At the OFR2 level, IrY₄Si₇ (P6̄m2) (middle pair) (remark: doubtful: it includes the strain energy of another functional's geometry) shows an E_int of the pair (< 0 for attraction) of 0.862 eV.

According to PBEsol, BeSe₈ (P1) (far pair) (remark: doubtful: it includes the strain energy of another functional's geometry) has an E_int of the pair (< 0 for attraction) of -0.625 eV.

At the PET-OMat-S (machine-learned potential) level, Cs6Na3Ir3O2Cl16 (P-1) (far pair) shows an E_int of the pair (< 0 for attraction) of -0.036 eV.

At the PBEsol+D3(BJ) level, Zn₁₂Hg₃S₃As₂Se₁₀ (Cm) (middle pair) (remark: doubtful: it includes the strain energy of another functional's geometry) shows an E_int of the pair (< 0 for attraction) of 0.130 eV.